Simulation summary

LAK on r2SCAN geometries predicts that a Zn atom (neighbours O at 1.89, 1.90, 2.03 and 2.04 Å; nearest metal In at 2.87 Å; 7.02 Å from the defect) at an O vacancy holding one H (charge 0; as H on metal; the missing O was bonded to 1 In, 1 Ga and 1 Zn; nearest metals In at 2.1 Å, Zn at 2.1 Å, Ga at 3.0 Å, Ga at 3.5 Å and Zn at 3.7 Å) in low-density a-InGaZnO₄ (ρ = 4.75 g/cm³) (remark: a learned potential made the glass; this form is never the stable one in HSE06) has a s-projected atomic spin population (PAW sphere) of 0.001 electrons, a p-orbital spin population in the atom's PAW sphere of 0.002 electrons and a d-projected spin population within the atomic PAW sphere of 0.004 electrons.
r2SCAN meta-GGA gives an In atom (neighbours O at 2.09, 2.09, 2.10, 2.12 and 2.27 Å; nearest metal Zn at 3.25 Å; 4.39 Å from the defect) at an O vacancy holding one H (charge 0; as H on metal; the missing O was bonded to 1 In, 2 Ga and 1 Zn; nearest metals Ga at 1.9 Å, Zn at 2.1 Å, Ga at 2.5 Å, In at 2.7 Å and Ga at 3.3 Å) in amorphous In-Ga-Zn-O (In:Ga:Zn = 2:3:1) (remark: a learned potential made the glass; it may ionize in a larger cell; this form is never the stable one in HSE06) a s-projected atomic spin population (PAW sphere) of 0.012 electrons, a p-orbital spin population in the atom's PAW sphere of 0.003 electrons and a d-projected spin population within the atomic PAW sphere of 0.000 electrons.
HSE06 on r2SCAN geometries predicts that an H atom (neighbours Ga at 1.61 Å (which has 3 O); nearest O at 2.54 and 2.57 Å; H at 1.82 Å) at an O vacancy holding two H (charge +1; as two H on metals; the missing O was bonded to 2 Ga and 1 Zn; nearest metals Ga at 1.8 Å, Ga at 2.2 Å, Zn at 2.3 Å, Ga at 2.9 Å and Ga at 3.2 Å) in Ga-Zn-O in the amorphous phase (Ga:Zn at. ratio 5:1) (remark: a learned potential made the glass; the structure isn't a minimum in HSE06; this form is never the stable one in HSE06) has a s-projected atomic spin population (PAW sphere) of 0.085 electrons.
r2SCAN meta-GGA gives a Zn atom (neighbours O at 1.92, 1.98, 2.05 and 2.17 Å; nearest metal Ga at 2.82 Å; 2.34 Å from the defect) at an O vacancy with one H 2.5 Å away (charge 0; as H on metal; the missing O was bonded to 1 Ga and 2 Zn; the metals nearest to the vacant site are Ga at 1.6 Å, Zn at 1.7 Å, Zn at 2.3 Å, Ga at 3.2 Å and Ga at 3.4 Å) in Ga-Zn-O in the amorphous phase (Ga:Zn at. ratio 1:1) (remark: a learned potential made the glass; this form is never the stable one in HSE06) a s-projected atomic spin population (PAW sphere) of -0.001 electrons, a p-orbital spin population in the atom's PAW sphere of 0.000 electrons and a d-projected spin population within the atomic PAW sphere of 0.004 electrons.